Computed values

monoclinic Cd2P3I [#15]; r2SCAN; K_0 52 GPa
rhombohedral Hf2Ru3Sb2 [#160]; r2SCAN; K_0 188 GPa
tetragonal ScNbAl2 [#123]; r2SCAN; K_0 113 GPa
rhombohedral Sc2SnN [#166]; r2SCAN; K_0 116 GPa
orthorhombic Hf3SiN [#63]; r2SCAN; K_0 186 GPa
tetragonal SrCaLa2Ir [#123]; r2SCAN; K_0 39 GPa
monoclinic Ru5Rh [#8]; r2SCAN; K_0 330 GPa
Bi2Se2S [R-3m]; r²SCAN+rVV10; K_0 34 GPa
La8NiAl2 [C2/m]; r2SCAN; K_0 42 GPa
tetragonal ordered CaIn0.8Al0.2 [#123]; r2SCAN; K_0 38 GPa
La2ZnSe4 [Fd-3m]; r²SCAN+rVV10; K_0 55 GPa
tetragonal Cs2Cu2TiSe4 [#132]; r²SCAN+rVV10; K_0 34 GPa
orthorhombic Sr2CaRh2 [#71]; r2SCAN; K_0 42 GPa
tetragonal Pd5AuZn4 [#123]; r2SCAN; K_0 162 GPa
orthorhombic Ca3MnO4 [#47]; r²SCAN+U; K_0 126 GPa
Mn2MoO6 [P42/mnm]; r²SCAN+U; K_0 187 GPa
cubic Li13In3 [#227]; r2SCAN; K_0 23 GPa
trigonal ordered Sr0.5Ca0.5MgIn [#164]; r2SCAN; K_0 33 GPa
Mg3Nb2O8 [Cmce]; r2SCAN; K_0 110 GPa
orthorhombic Ca2RhIrZn [#44]; r2SCAN; K_0 87 GPa
triclinic silver(I) disulfate (Ag2S2O7) [#2]; r2SCAN; K_0 42 GPa
monoclinic Rb3NaPbO4 [#14]; r2SCAN; K_0 34 GPa
Sc5Si3 [I4/mcm]; r2SCAN; K_0 88 GPa
Sr2Rh3Ge [R-3m]; r2SCAN; K_0 109 GPa
tetragonal Tb2CoGa8 [#123]; r2SCAN; K_0 87 GPa
Cs3In2Br9 [P63/mmc]; r²SCAN+rVV10; K_0 15 GPa
trigonal BiTiNbO6 [#163]; r2SCAN; K_0 153 GPa
triclinic C19H14NP [#2]; r²SCAN+rVV10; K_0 11 GPa
MnRhPdZn [F-43m]; r2SCAN; K_0 168 GPa
tetragonal ordered Sr0.625Ca0.375 [#123]; r2SCAN; K_0 14 GPa
orthorhombic ScSe5 [#63]; r²SCAN+rVV10; K_0 29 GPa
monoclinic MnTa4C2S4 [#10]; r2SCAN; K_0 123 GPa